Computed values

According to r2SCAN meta-GGA, dirubidium tetraborate (P-1) has a rubidium 4p occupation number per atom of 6.0, a band center ε_4p − E_VBM of occupied Rb states of -8.87 eV, a boron 2p occupation number per atom of 1.1, a band center ε_2p − E_VBM of occupied B states of -5.12 eV, an oxygen 2p occupation number per atom of 5.0 and a band center ε_2p − E_VBM of occupied O states of -2.94 eV. At the r2SCAN meta-GGA level, Y2RuIn (P4/mmm) shows an yttrium 4d occupation number per atom of 2.0, a band center ε_4d − E_F of occupied Y states of -1.88 eV, a ruthenium 4d occupation number per atom of 7.4, a band center ε_4d − E_F of occupied Ru states of -1.75 eV, an indium 5s occupation number per atom of 1.2 and a band center ε_5s − E_F of occupied In states of -5.66 eV.